DFT results

formula & case & method & remark & O 1s core-level binding energy relative to E$_F$ (calibrated against one experimental peak) [eV] \\
\hline
clean Mo(110) & O atom (in C5MoO5; bonded to C, and to Mo of the surface) of the adsorbed product of the step Mo(CO)6 → Mo(CO)5* + CO*, adsorbate coverage of 0.89 per nm² & PBEsol ΔSCF on r2SCAN+rVV10 geometries & its lab check passed, but had no case like this; the product may have lower forms & 530.93 \\
clean RuAl(110) surface & O atom (in C2CoNO3; bonded to N) of reacted Co(CO)3(NO) (split into C2CoNO3 (on Al and Ru) and CO (on Ru)), adsorbate coverage of 1.00 per nm² & RPBE ΔSCF on r2SCAN+rVV10 geometries & its lab check passed, but had no case like this; other products may be lower & 531.07 \\